* amorphous oxide with a metal composition of In:Ga:Zn = 3:2:1, O atom (neighbours Ga at 1.86 Å (which has 5 O), Zn at 2.01 Å (5 O), In at 2.13 Å (6 O)), defect-free quenched configuration #2: r2SCAN ΔSCF (remark: not checked against measurements; a learned potential made the glass) core-level O 1s binding-energy shift (relative to its element's mean in the defect-free film) -0.75 eV
* a-InGaZnO$_{4}$, O atom (neighbours Ga at 1.85 Å (which has 4 O), Zn at 2.04 Å (5 O), In at 2.22 Å (5 O), Zn at 2.37 Å (5 O); 3.62 Å from the defect) at an O vacancy holding one H (charge -1; as H on metal; the missing O was bonded to 3 In and 1 Zn; nearest metals Zn at 1.7 Å, In at 2.0 Å, In at 2.3 Å, In at 2.3 Å and Zn at 3.0 Å): LAK ΔSCF on r2SCAN geometries (remark: not checked against measurements; a learned potential made the glass; it may ionize in a larger cell; metals trap two of the electrons, and in HSE06 such forms are almost never as stable as charge +1; without the cell's charged background, about 0.2 eV higher per unit of positive charge) core-level O 1s binding-energy shift (relative to its element's mean in the defect-free film) -0.61 eV
* CH$_{3}$-terminated amorphous SiO$_{2}$ (4.1 Si-CH$_{3}$ nm⁻²), O atom (in C2H4O2; bonded to H and C; donating an H bond to O) of reacted acetic acid (turned into C3H7O2 (with CH3 from the slab, on Si)), adsorption density 0.69 nm⁻²: PBEsol ΔSCF on r2SCAN+rVV10 geometries (remark: not checked against measurements; one small patch, and a learned potential made the glass; other products may be lower) core-level O 1s binding-energy shift (relative to O bonded to H and C in gaseous AcOH) -2.95 eV
* (001)Si/SiO$_{2}$ structure, O atom (bonded to 1 H at 0.98 Å and 1 Si at 1.60 Å with an angle of 122°; 3.2 Å from the defect's centre; 3.9 Å into the amorphous SiO2 from the interface) at a Si dangling bond (backed by three O) with added NH2 (charge 0; 2.7 Å into the amorphous SiO2 from the interface) in a stack: r2SCAN ΔSCF on HSE06 geometries (remark: atoms' shifts narrowly missed their lab check; one small model of the interface) core-level O 1s binding-energy shift (relative to the same atom without the defect) -0.45 eV
* HfO2/SiO2 on Si(110), O atom (bonded to 1 Si at 1.59 Å and 2 Hf at 2.13 to 2.47 Å; 1.0 Å into the amorphous SiO2 from the SiO2/HfO2 interface nearest the channel's upper face) in a stack: r2SCAN ΔSCF on HSE06 geometries (remark: atoms' shifts narrowly missed their lab check; one small model of the interface) core-level O 1s binding-energy shift (relative to the mean line inside the amorphous SiO2 on the channel's upper face) -0.91 eV
* amorphous In-Ga-Zn oxide (In:Ga:Zn = 2:3:1), O atom (neighbours Ga at 1.87 Å (which has 3 O), Ga at 1.90 Å (5 O), Ga at 1.96 Å (5 O); 3.82 Å from the defect) at an O vacancy holding one H (charge -1; as H on metal; the missing O was bonded to 1 In and 2 Ga; nearest metals Ga at 2.0 Å, In at 2.1 Å, Ga at 2.2 Å, Ga at 2.6 Å and Ga at 3.4 Å): LAK ΔSCF on r2SCAN geometries (remark: not checked against measurements; a learned potential made the glass; it may ionize in a larger cell; metals trap two of the electrons, and in HSE06 such forms are almost never as stable as charge +1; without the cell's charged background, about 0.2 eV higher per unit of positive charge) core-level O 1s binding-energy shift (relative to its element's mean in the defect-free film) -0.60 eV
* a-In$_{2}$O$_{3}$, O atom (of those within 4 Å) whose 1s level changes most at an O vacancy (charge +2): r2SCAN ΔSCF (remark: not checked against measurements; a learned potential made the glass; without the cell's charged background, about 0.2 eV higher per unit of positive charge; some sites aren't minima in HSE06; some sites include a lasting rearrangement of the glass) core-level O 1s binding-energy shift (relative to its element's mean in the defect-free film, mean over 16 sites) 0.32 eV, core-level O 1s binding-energy shift (relative to its element's mean in the defect-free film, lowest of 16 sites) -0.54 eV, core-level O 1s binding-energy shift (relative to its element's mean in the defect-free film, highest of 16 sites) 1.05 eV, core-level O 1s binding-energy shift (relative to its element's mean in the defect-free film, mean over the 9 sites where it's bonded to 3 In) 0.09 eV, core-level O 1s binding-energy shift (relative to its element's mean in the defect-free film, mean over the 7 sites where it's bonded to 4 In) 0.61 eV
* amorphous oxide with a metal composition of In:Ga:Zn = 1:2:1, O atom (neighbours Ga at 1.80 Å (which has 4 O), Ga at 1.87 Å (4 O), Ga at 1.91 Å (5 O)), defect-free quenched configuration #1: HSE06 ΔSCF on r2SCAN geometries (remark: not checked against measurements; a learned potential made the glass) core-level O 1s binding-energy shift (relative to its element's mean in the defect-free film) 0.96 eV
* monoclinic HfO$_{2}$, P-for-Hf substitution, charge +1, atom: O with 1 P at 1.54 Å and 2 Hf at 2.59 to 2.71 Å, 1.5 Å from the defect: HSE06 ΔSCF on r2SCAN geometries (remark: such values missed their lab check) core-level O 1s binding-energy shift (relative to the same site in the perfect crystal) 1.26 eV, core-level O 1s binding-energy shift (relative to the mean over O's sites in the perfect crystal) 1.52 eV
* rutile GeO$_{2}$, defect pair of an O vacancy and a F-for-O substitution, charge +1, atom: O with 3 Ge at 1.78 to 1.88 Å, 3.9 Å from the defect: r2SCAN ΔSCF (remark: such values missed their lab check) core-level O 1s binding-energy shift (relative to the perfect crystal) 0.79 eV, initial-state part of the O 1s shift (relative to the perfect crystal) 0.63 eV, final-state (screening) part of the O 1s shift (relative to the perfect crystal) 0.16 eV
* a-Al$_{2}$O$_{3}$ on ZnO(11$\bar{2}$0), O atom (bonded to 3 Al at 1.82 to 1.89 Å; 1.9 Å into the amorphous Al2O3 from the interface) in a stack: HSE06 ΔSCF (remark: atoms' shifts narrowly missed their lab check; one small model of the interface; includes this model's interface dipole) core-level O 1s binding-energy shift (relative to the mean line inside the ZnO) 0.48 eV
* amorphous Al$_{2}$O$_{3}$ film on amorphous In$_{3}$GaZn$_{2}$O$_{8}$, O atom (bonded to 1 H at 1.02 Å and 2 Al at 1.75 to 1.81 Å; bonded to the added H; 3.6 Å into the amorphous Al2O3 from the interface) at interstitial H (charge +1; 4.1 Å into the amorphous Al2O3 from the interface) in a stack: HSE06 ΔSCF (remark: atoms' shifts narrowly missed their lab check; one small model of the interface; includes a wider rearrangement of the stack; includes this model's interface dipole) core-level O 1s binding-energy shift (relative to the mean line inside the amorphous In3GaZn2O8 without the defect) 2.27 eV